DFT-HSE06 predicts that K<sub>2</sub>CuAuCl<sub>6</sub> in No. 139 (biaxial ε<sub>∥</sub> = +0.5%, (001) plane) has a strain component in the direction normal to (001) of -0.380 %.